{"compound": "a-InGaZnO4 obtained at a quenching rate of 270 K ps⁻¹", "system": "H atom (neighbours Zn at 1.65 Å (which has 3 O), Ga at 1.70 Å (4 O); nearest O at 2.43 and 2.44 Å) at an O vacancy holding one H (charge 0; as H on metal; the missing O was bonded to 1 In, 1 Ga and 1 Zn; nearest metals Zn at 1.4 Å, Ga at 2.0 Å, In at 3.0 Å, In at 3.2 Å and Ga at 3.3 Å)", "method": "HSE06 on r²SCAN geometries", "remark": "not checked against measurements; a learned potential made the glass; it may ionize in a larger cell; this form is never the stable one in HSE06", "Fermi contact term of the ¹H hyperfine interaction [MHz]": 11, "smallest-magnitude principal value of the ¹H hyperfine tensor [MHz]": 9.7, "¹H HFCC (intermediate-magnitude principal component) [MHz]": 10.4, "largest-magnitude eigenvalue of the ¹H hyperfine matrix [MHz]": 12.9}